DFT results

* HfFe4Ge6 (I-42m), (001) surface, 8.6 Å film: LDA (remark: doubtful: it includes the strain energy of another functional's geometry) specific surface energy 2.25 J m⁻²
* ordered AlP₀.₅As₀.₂₅Sb₀.₂₅ (P3m1, No. 156): BEEF-vdW (remark: doubtful) electron effective mass 0.23 m_0
* copper diselenide (CuSe₂) (P6₃/mmc, No. 194): r2SCAN+rVV10 heat of formation -0.11 eV atom⁻¹ [experiment: CuSe2 (phase not stated): formation enthalpy = -10.3 kcal/mol (298 K)]
* SrPdGa₂Si (C2, No. 5): r²SCAN cell volume per atom 19.4 A^3/atom
* ScAgP₂Se₆ (P3̄1c, No. 163), freestanding sheet, 1L nanosheet: HISS computed Eg 3.07 eV
* PtPd (112̄0) (P6̄m2, No. 187), 4.1-Å-thick slab: r²SCAN (remark: doubtful) mean density of states in a window of roughly ±0.2 eV centred on EF 2.278 states/eV per atom
* Ba₃CaMg (Cmcm, No. 63): GGA-PBEsol Debye temperature ΘD from the average sound velocity 122.9 K
* Y5In3 (C2/c), Hf substituting for Y (6-fold site), 1 in 20: BEEF-vdW (remark: doubtful: the average over energy may be far from the value at the Fermi level itself, and can even change the other way) mean density of states in a window of roughly ±0.4 eV centred on EF 1.042 states/eV per atom
* Hf3ZrV4C6N2 (Pm): r²SCAN mean density of states in a window of roughly ±0.4 eV centred on EF 0.370 states/eV per atom, energy relative to the composition-weighted average of Hf₂V₂C₃N and Zr₂V₂C₃N in their R3̄m forms 0.230 meV per atom
* Ca2ZrPbO6 (R3), Se substituting for O (site 1 of 2), 1 in 24: HSE06 substitution energy 4.45 eV
* HfV₂Ag₂ (Cmcm, No. 63): GGA-PBEsol (remark: doubtful: the cell and its end members may not have kept one structure) energy relative to the composition-weighted average of V₃Ag₂ and Hf₃Ag₂ in their I4/mmm forms 21.47 meV per atom
* Mg2YBiO6 (R3), neutral Y vacancy, 40-atom cell: PBEsol+SOC net μ_spin per cell 3 μB, maximum site-projected spin moment 0.546 μB, largest orbital moment magnitude on any atom 0.006 μB
* LaBS₃ (1 0 0) (P2₁/m, No. 11), 10.0-Å-thick slab: HISS ionization energy 6.71 eV
* AuAg₃In₈ (1 1 1) (Pm3̄m, No. 221), 11.4-Å-thick slab: optB88-vdW (remark: doubtful) vacuum work function 4.24 eV
* rock-salt TiC (Fm-3m), La substituting for Ti, 1 in 16: LDA (remark: doubtful: it includes the strain energy of another functional's geometry) substitution energy 6.98 eV
* Li₂CdSiTe₂Se₂ (C2, No. 5): LDA heat of formation -0.63 eV atom⁻¹